- SiH(CH₃)₃ adsorbed on Mo(110) with a precoverage of 4.5 N(CH₃)₂ nm⁻², slab area 1.12 × 10⁻¹⁴ cm² per cell: rev-vdW-DF2 C-Si bond length within the adsorbate 1.88 Å, Si-H bond length within the adsorbate 1.50 Å